First-principles data

crystal; symmetry; case; theory; RPA-corrected E_f(V_Cd) [eV]
Cd₂CuInSe₄; I4̄2m; V_Cd (q = 0); r2SCAN with the RPA's correction; 2.55